First-principles data

| formula | symmetry | system | method | result |
|---|---|---|---|---|
| AlScBaB₂O₇ | R3, rhombohedral | - | HSE06 | calculated band gap 6.09 eV |
| AlIn₂Sb₃ | I4̄m2, tetragonal | (100) face, thickness t = 9.1 Å | rSCAN | electron affinity χ 3.94 eV |
| ordered TiSn₀.₅Si₁.₅O₆ | P1, triclinic | - | r²SCAN+rVV10 | enthalpy of formation -2.83 eV atom⁻¹ |
| KB₃H₃ | Fm3̄m, cubic | Na_K, site fraction 1/8 | PBEsol | cell parameter a 8.638 angstrom; average bond length at the dopant site (24 nearest neighbors) 3.081 angstrom; relative variation of the volume per atom -2.209 % |
| ordered Ba₃Si₀.₅Ge₀.₅I₂ | Fdd2, orthorhombic | (010) face, thickness t = 10.7 Å | PBE | calculated band gap 0.40 eV |
| Hg4ZnS5 | R3m | (11-20) surface, 8.3 Å film | HSE06+D4 | ionisation energy 6.29 eV |
| In5P2As2Sb | Imm2 | (100) surface, 6.6 Å film | PBE+D3(BJ) | calculated band gap 0.54 eV |
| Al₃In₃P₄As₂ | Cm, monoclinic | V_P⁰ (site 3 of 4), 36-atom supercell, referenced to the pure elements | PET-OMat-S (machine-learned potential) | formation enthalpy 2.39 eV |